harmonic transition-state theory on rev-vdW-DF2 gives the reaction Ru(cymene)(tmm)* → Ru(cyclo[C(C(CH3)2)CHCHC(CH3)CHCH])(tmm)* + H* on Ru(0001) precovered with 5.0 O per nm² (1.59 nm² cell, cymene: p-cymene, tmm: trimethylenemethane) (remark: this method missed its lab check on clean surfaces' barriers; may be too fast, as any rise to the separated fragments isn't counted) a log10 of the rate constant of the forward reaction in s⁻¹ at 200 °C of 8.8, a log10 of the rate constant of the forward reaction in s⁻¹ at 300 °C of 9.6 and a log10 of the rate constant of the forward reaction in s⁻¹ at 400 °C of 10.1.
LAK on r2SCAN geometries predicts that an O atom (bonded to 2 Ga and 1 Zn; 2.71 Å from the defect) at interstitial H (charge -1; as H on metal; nearest metals Ga at 1.5 Å, Ga at 2.6 Å, Ga at 2.8 Å, Ga at 3.1 Å and Zn at 3.1 Å) in amorphous Ga-Zn oxide (Ga:Zn = 2:1) (remark: such values missed their lab check; a learned potential made the glass; usually not the lowest form at this charge; includes a lasting rearrangement of the glass) has a NQCC C_Q for ¹⁷O of 5.71 MHz.
LAK ΔSCF on r2SCAN geometries gives an In atom (neighbours O at 2.05, 2.06, 2.11, 2.15 and 2.30 Å; nearest metal In at 3.30 Å; 3.4 Å from the defect) at interstitial H (charge +1; as a hydroxyl; nearest metals Ga at 2.4 Å, In at 2.6 Å, In at 2.8 Å, In at 2.9 Å and Zn at 3.2 Å) in amorphous mixed oxide of indium, gallium and zinc in the atomic proportions 10:1:1 (remark: not checked against measurements; a learned potential made the glass; includes a lasting rearrangement of the glass; without the cell's charged background, about 0.2 eV higher per unit of positive charge) an E_B(In 3d) − ⟨E_B(In 3d, defect-free film)⟩ of -0.15 eV.
DFT (PBEsol) predicts that a 2-atom Nb cluster on bare GaAs(110) (lowest form found, unreacted with the surface) (remark: the same calculation in r2SCAN+rVV10 missed its lab check; rests on an intact structure that is metastable against reacting with the surface) has an average adatom–adatom binding energy per atom of the cluster, isolated-adatom reference (positive = attractive) of 0.64 eV, an energy to remove one atom from the cluster as an isolated adatom of 1.28 eV and a formation energy per atom with respect to bulk metal of 1.89 eV.
rev-vdW-DF2 predicts that CH₃I* → CH₃* + I* over the clean Al-terminated D023-ZrAl₃(110) surface has a d(C–I) at the transition state for the bond being cleaved of 2.64 Å, an absolute value of the transition-state imaginary frequency, frozen slab of 296 cm⁻¹, a total net Bader charge of the adsorbed species in the TS geometry of -0.54 e and a change in forward activation energy on including zero-point energy of -0.06 eV.
DFT (PBEsol) predicts that a perovskite BaZrO₃ supercell of 8 formula units with 1 Zr replaced by Ga and another 1 by Ta (lowest-energy arrangement found, stress-free, space group P4/m, pseudocubic axes with a ≤ b ≤ c, single domain at 0 K, clamped strain) (remark: not checked against measurements) has a dielectric constant along c between fields of ±1 MV/cm of 53.9, an electric-field-induced polarisation in the c direction at 1 MV/cm of 4.68 μC cm⁻² and a volumetric capacitive energy density at 1 MV cm⁻¹ along c of 2.31 J/cm³.
rev-vdW-DF2 predicts that CHNH₂* → CNH₂* + H*, Al/Cu-terminated θ-CuAl₂(101) (remark: this method missed its lab check) has a transition-state energy relative to the adsorbed reactant of 1.19 eV.
r2SCAN on rescaled PBEsol geometries predicts that a free-standing 0.79 nm thick (0001) film of Co in P63/mmc (4 atomic layers, with 9.6 N atoms/nm² adsorbed in an ordered layer on the top face) (remark: not checked against measurements) has an E_ads per N atom (vs. ½ N₂, negative = exothermic, ZPE excluded) of 0.32 eV.
r2SCAN meta-GGA gives fluorine interstitial at the 90-degree C-core basal-plane Shockley partial in silicon carbide (SiC) in P6₃mc, no. 186 (4H polytype, Burgers vector 1/3⟨1-100⟩, line along ⟨11-20⟩, glide plane (0001), core structure: glide set, with the double-period reconstruction, one defect per 12.3 Å of line) (remark: this method missed its lab check in Si) a dislocation binding energy with the Fermi level at the middle of the band gap, positive if attractive, defect charge -1 in the bulk and 0 at the dislocation core of 2.00 eV, a dislocation binding energy of the defect with charge +1, positive if attractive of 2.91 eV and a dislocation binding energy of the defect with charge -1, positive if attractive of 1.74 eV.
r2SCAN ΔSCF gives a Zn atom (neighbours O at 1.94, 1.97, 2.08 and 2.22 Å; H at 1.75 Å; nearest metal Zn at 2.81 Å; 1.75 Å from the defect) at interstitial H (charge -1; as H on metal; nearest metals Zn at 1.8 Å, In at 2.0 Å, In at 2.1 Å, Zn at 2.9 Å and Zn at 2.9 Å) in amorphous In-Zn oxide (In:Zn = 1:2) (remark: not checked against measurements; a learned potential made the glass; usually not the lowest form at this charge; includes a lasting rearrangement of the glass; without the cell's charged background, about 0.2 eV higher per unit of positive charge) an E_B(Zn 2p) − ⟨E_B(Zn 2p, defect-free film)⟩ of 0.03 eV.
DFT (PBEsol) gives a single Pt adatom on Mg(0001) (remark: the same calculation in r2SCAN+rVV10 missed its lab check on metal adatoms; the adatom is metastable, as it's lower once it enters or rearranges the surface) an adsorption energy relative to the free atom (negative = bound) of -6.133 eV.
r2SCAN-D4//ωB97X-D3(BJ) gives the reactant complex of the gas-phase reaction Mo(cyclo[CH2CHCHCHCHCHCH])(CO)2 + Si(CH3)(OSiH3)3 → Mo(cyclo[CH2CHCHCHCHCHCH])(Si(OSiH3)3)(CH3)(CO)2 (singlet; second reactant: a molecular model of a methyl; surface modeled: a low-k organosilicate) (remark: not checked against measurements) an enthalpy relative to the separated reactants at 298 K of -122.5 kJ mol⁻¹.
transition-state theory on RPBE//r2SCAN+rVV10 predicts that the etch step CH3Cl(g) → CH3 (on 1 Si) + Cl (on 1 Si) (CH3Cl breaking its C-Cl bond) on bare Si(111), with adatoms and rest atoms (2×2) (1.54 nm² cell) (remark: not checked against measurements) has a log10(rate/s⁻¹) per free site, from the gas at 1 Torr and 25 °C of -7.8, a log10(rate/s⁻¹) per free site, from the gas at 1 Torr and 250 °C of -3.6 and a log10(rate/s⁻¹) per free site, from the gas at 1 Torr and 600 °C of -1.2.
r2SCAN ΔSCF on r2SCAN+rVV10 geometries gives a surface W atom (bonded to 10 W, and to Al of the adsorbate; level with the adsorbate-free surface's top heavy atom; W-W 2.65 to 3.27 Å, W-adsorbate Al 2.66 Å; one of 2 alike) beside the adsorbed product of the step AlCl3 → AlCl2* + Cl* on adsorbate-free W (110) facet (coverage 0.88 × 10¹⁴ cm⁻²) (remark: its lab check passed, but had no case like this; the product may have lower forms) a W 4f7/2 core-level binding energy relative to E_F (calibrated against one experimental peak) of 30.87 eV, a W 4f7/2 binding energy shift relative to the substrate peak of -0.52 eV, an initial-state contribution to the substrate-referenced tungsten 4f7/2 binding-energy shift of -0.41 eV and a W 4f7/2 core-level shift from the substrate line (final-state part only) of -0.11 eV.
r2SCAN meta-GGA predicts that vacancy-mediated migration of cadmium in tantalum nitride (TaN) in P-6m2, no. 187 (on the N sublattice, in a pair with one N vacancy) (remark: this method missed its lab check; may not be converged with the cell's size; a structure wasn't relaxed in its final electronic state) has an E_a for diffusion at constant c_v of 2.98 eV.
r2SCAN+rVV10 predicts that a C atom (in C4F4; bonded to 2 C, and to Hf of the surface) of reacted hexafluorobutadiene (split into C4F4 (on Hf and O) and 2 × F (on Hf)) on clean m-HfO₂(001) (coverage 0.95 × 10¹⁴ cm⁻²) (remark: the surface is metastable, as it has a lower form; other products may be lower) has a lower end of the C–C bond-length range of 1.34 Å, an upper end of the C–C bond-length range of 1.49 Å, a r(C_ads–Hf_surf) of 2.34 Å and a height along the surface normal, measured from the adsorbate-free slab's topmost heavy atom of 0.7 Å.
transition-state theory on PBEsol gives a single Co adatom on Ta(110) with Cr in a quarter of its top layer (remark: not checked against measurements; functionals disagree on its spin; the added element's arrangement is assumed; the prefactor is assumed, and may be tenfold off) an adatom-surface atom exchange rate per path at 25 °C of 9.4e+06 s⁻¹, an adatom-surface atom exchange rate per path at 100 °C of 1.2e+08 s⁻¹, an adatom-surface atom exchange rate per path at 250 °C of 2.1e+09 s⁻¹ and an adatom-surface atom exchange rate per path at 400 °C of 1e+10 s⁻¹.
ωB97M-V//ωB97X-D3(BJ) predicts that the product complex of the gas-phase protolysis RhCp(CO)2 + CH3CH2OH → Rh(CH3CH2O)(CO)2 + CpH (singlet) (remark: not checked against measurements) has an enthalpy relative to the separated reactants at 298 K of 73.8 kJ mol⁻¹.
HSE06 hybrid DFT gives Fe on Pb's site in PbZrO3 in Pbam (on the 4g site with 4 O neighbours at a mean 2.50 Å) (remark: less sure for a partly filled d or f shell; a charge may not be stable; the carriers may be the host's own; the host's gap is unsure; this method missed its lab check) an E(3+/2+) - E_VBM of 0.25 eV and an E_CBM - E(3+/2+) of 3.67 eV.
RPBE//r2SCAN+rVV10 gives the etch step CH2F2(g) → CH2F (on 1 P) + F (on 1 Ga) (CH2F2 breaking its C-F bond) on bare GaP(110) (1.25 nm² cell) (remark: not checked against measurements) a forward activation barrier starting from the adsorbed reactant of 1.07 eV, an E_TS relative to the separated reactants of 1.18 eV, a reverse activation barrier, E_a,rev of 1.85 eV and an overall barrier (largest rise from any state to a later one) of 1.18 eV.
r2SCAN meta-GGA gives Sc on Al's site next to interstitial H in wurtzite AlN in P63mc (in its lowest form at each charge) (remark: not checked against measurements) a relaxation volume ΔV_rel of the -1 charge state, Fermi energy at the valence band edge of 10.6 Å3, a relaxation volume at charge -1, Fermi level at the bottom of the conduction band of 3.9 Å3, a sensitivity of the defect formation energy to biaxial tensile strain in the (001) plane, charge state -1, electron chemical potential at the VBM of -304 meV/%, a dE_f/dε for uniaxial stress ∥ [100] (ε > 0 in tension, q = -1, E_F = E_VBM, min. over orientations) of -118 meV/% and a maximum strain derivative of the defect formation energy over orientations, uniaxial tension along [100], charge state -1, Fermi level at the VBM of -90 meV/%.
rev-vdW-DF2 gives an interstitial H atom beneath the NiAl(100) surface with Al termination (1.5 H atoms/nm², lowest-energy site 2.15–4.3 Å below the surface) a Δr_max (host atoms) of 0.28 Å and a deformation energy E_def of the host lattice of 0.15 eV.
r2SCAN meta-GGA predicts that a Ga atom (bonded to 4 O; 3.75 Å from the defect) at an O vacancy holding two H (charge +2; as one H on metal and a hydroxyl; the missing O was bonded to 3 Ga; nearest metals Ga at 1.8 Å, Ga at 1.8 Å, Ga at 2.5 Å, Ga at 3.3 Å and Ga at 3.4 Å) in amorphous Ga-Zn oxide (Ga:Zn = 5:1) (remark: not checked against measurements; a learned potential made the glass; without the cell's charged background, about 0.2 eV higher per unit of positive charge; with the core hole its sign may differ) has an initial-state ΔBE(Ga 1s) vs. the Ga mean in the defect-free film of -0.28 eV and a Ga 1s BE shift (initial state only, same atom, defective minus pristine) of 0.03 eV.
LDA on r2SCAN+rVV10 geometries predicts that a shorted metal/AlN/metal structure ((0001)-oriented wurtzite film, Ru(0001) electrodes) (8 cation planes thick, hcp Ru strained to fit the film, abrupt single-domain model, with 1 N added for each outermost cation at its top interface, polarized toward the top interface) (remark: not checked against measurements; includes any change in the interface's reconstruction) has a ΔE(stoichiometric → N-rich interface), with N taken from N₂ at 0 K, uncorrected of -1.33 eV per N added.